Computed values

- Hf2S4Se2Ti [C2/m, monoclinic], isolated sheet, 1L: HSE06+D3 CBM depth below vacuum 5.19 eV
- intermetallic Hf5Fe4Ga(101) [P4/mmm, tetragonal], 9.2 Å thick layer: HSE06 net magnetic moment μ 0.50 Bohr magnetons per atom
- PdNi2Sn [P4/mmm], In substituting for Sn, 12.5% In: r2SCAN lattice parameter along the a axis 3.850 Å, cell length c 3.712 Å, average distance from the dopant site to its 12 nearest neighbors 2.702 Å, relative change in mean atomic volume 0.022 %
- Mg4Rh3Cu [I4/mmm]: SevenNet-0 (machine-learned potential) VRH shear modulus G 34.37 GPa, E_Hill 93.24 GPa, single-crystal elastic constant C11 172.9 GPa, single-crystal elastic constant C12 51.99 GPa, single-crystal elastic constant C13 99.70 GPa, single-crystal elastic constant C33 123.9 GPa
- calcium zirconium vanadium oxide (CaZrV2O8) [I-4m2, tetragonal]: HSE06 lattice parameter along the a axis 7.008 Å, cell length c 6.117 Å, ρ_calc 3.993 g/cm^3, average nearest-neighbor distance 1.787 Å, separation of the closest pair of atoms 1.692 Å
- Ca2Au6Sb [P-3m1], (10-10) surface, 22.0 Å film: HSE06 (remark: doubtful: it includes the strain energy of another functional's geometry) surface formation energy 0.80 J/m^2
- intermetallic Ca3Cu3Zn8 [C2/m, monoclinic], neutral vacant Cu site (Va_Cu) (4-fold site), 28-atom supercell: r2SCAN DOS near EF (about ±0.4 eV) 0.383 states/eV per atom
- strontium palladium phosphide (SrPdP) [P63/mmc, hexagonal]: r²SCAN+SOC (remark: doubtful: it includes the strain energy of another functional's geometry) formation energy -1.12 eV per atom
- CrFLi2O2 [P-3m1, trigonal], Zn-for-Li substitution (Zn_Li), substituted fraction x = 1/8: LDA+U (remark: not the ground state) net μ_spin per cell 13 μ_B, largest single-site spin moment (m_max) 3.256 μ_B
- strontium calcium lead telluride (SrCaPb2Te4) [P2/m, monoclinic], Sn-for-Pb substitution (Sn_Pb) (site 1 of 2), substituted fraction x = 1/8: DD-r²SCANH calculated widest band gap in the vicinity of the Fermi level 2.271 eV, calculated HOMO-LUMO gap 2.271 eV
- TiMo3Ga2C2 [P3m1], Nb substituting for Mo (site 2 of 3), 1 in 12: HSE06 substitution energy E_sub -1.02 eV
- gallium aluminum nitride (GaAl4N5) [I-4, tetragonal], (100)-oriented surface, 10.4 Å thick layer: HSE06 ionization energy 6.50 eV
- CCaO3 [P-1, triclinic], neutral interstitial C (C_i), 30-atom supercell: r2SCAN calculated widest band gap in the vicinity of the Fermi level 2.281 eV, calculated HOMO-LUMO gap 2.281 eV
- intermetallic Mg6Pt5Ag(001) [P2/m, monoclinic], 20.5 Å thick layer: BLYP DOS near EF (about ±0.2 eV) 0.282 states/eV per atom
- CdSeTe5Zn5 [P3m1, trigonal], P-for-Se substitution (P_Se), substituted fraction x = 1/4: HSE06 calculated widest band gap in the vicinity of the Fermi level 1.992 eV, calculated HOMO-LUMO gap 0.000 eV
- TaV2Mn3 [P4/mmm], (101) surface, 8.3 Å film: r2SCAN calculated energy band gap 0.00 eV
- BNa3S3 [C2/c, monoclinic], neutral F at an interstitial site (F_i), 28-atom cell, μi = μi(pure element): PBEsol formation energy E_f -1.82 eV
- ferroelectric LiNbO3 [R3c], Ga substituting for Nb, 1 in 8: HSE06 calculated widest band gap in the vicinity of the Fermi level 2.570 eV, calculated HOMO-LUMO gap 1.524 eV, net μ_spin per cell 2 μ_B, largest single-site spin moment (m_max) 0.532 μ_B; vs lab value: undoped LiNbO3 (R3c): band gap = 3.9 eV
- elpasolite Cs2NaBiF6 [Fm-3m], neutral Cs vacancy, 30-atom cell: PBEsol net μ_spin per cell 1 μ_B, largest single-site spin moment (m_max) 0.095 μ_B
- AlAsGaP [Pmm2, orthorhombic], Cd-for-Al substitution (Cd_Al), substituted fraction x = 1/8: HSE06 (remark: doubtful: it includes the strain energy of another functional's geometry) substitution energy E_sub 2.24 eV
- intermetallic Hf3Pd5(110) [P4/mmm, tetragonal], 9.6 Å thick layer: PBEsol WF 4.29 eV
- strontium magnesium copper arsenide (Sr2MgCu3As4) [P-4m2, tetragonal]: HSE12 DOS near EF (about ±0.4 eV) 0.084 states/eV per atom
- rubidium lithium iodide (Rb3Li2I5) [Immm, orthorhombic]: r²SCAN+D3(BJ)-ATM directional harmonic mean hole mass ⟨1/mh*⟩⁻¹ 0.942 m_0
- intermetallic Ta2W(001) [I4/mmm, tetragonal], 9.8 Å thick layer: PET-OMat-S (machine-learned potential) surface formation energy 2.70 J/m^2